First-principles data

Within r2SCAN, Li4AgCu in Amm2, no. 38 is found to have a volume of 15 Å³ per atom. MnNi3Se4 in P-43m, no. 215 was studied in PBEsol, where its volume equals 18 Å³ per atom.